DFT results

1. gallium dangling bond back-bonded to three arsenic atoms near the interface of HfO₂ with the (110) surface of GaAs, 1.0 Å into the GaAs from interface 2, the lower (110) face of GaAs against HfO2, total charge 0, reaction: Ga• + H2 → Ga-H + H: DFT (r2SCAN) (remark: one path at one site in one model; the released atom ends up bonded, not free; only H's modes are counted; not checked against measurements) ZPE(TS) − ZPE(initial state), H isotope -0.120 eV, ΔE_ZPE‡ (forward, D) -0.085 eV, zero-point vibrational energy correction to the reverse activation barrier, ordinary hydrogen (¹H) -0.123 eV, zero-point vibrational energy correction to the reverse activation barrier, deuterium isotope -0.087 eV, zero-point vibrational energy (ZPVE) correction to the energy of reaction, with H 0.003 eV, ZPE correction to the reaction energy (D) 0.002 eV